When a hexagonal Y3PdAl3Si2(10-10) slab (P-62m, No. 189) (5.9 Å film) is calculated with mBEEF, the workfunction is 3.31 eV.